formula; space group; method; remark; result
Fe3Cu2Co2; C2/m; MS1; doubtful: it includes the strain energy of another functional's geometry; formation energy from the elements 0.05 eV per atom
WCoNiCu; Pmmm; DFT (LDA); -; mean atomic volume 11.5 Å^3/atom
Nb2V3N5; P-6m2; PBEsol+DMFT; -; "largest lasting magnetic moment of any d shell in the paramagnetic regime 0.031 μB; instantaneous d-shell moment (maximum over sites) 1.672 μB; quasiparticle mass renormalization 1.171"
V2MnS4Se2; P3m1; r²SCAN+rVV10; -; net spin moment 0.54 Bohr magnetons per atom